## Ca2SnGeSe4 (P2/m)
DFT-PBEsol results
electron effective mass m*: 0.20 m_0

## ordered SrSe0.25S0.75 (Pm-3m)
OFR2 results
electron effective mass m*: 0.41 m_0

## RbIrS2 (R-3m)
DFT-PBEsol results
electron effective mass m*: 0.35 m_0

## CaHfN2 (I41/amd)
DFT (r2SCAN) results
remark: doubtful: the gap is so narrow that the bands may be inverted
electron effective mass m*: 0.15 m_0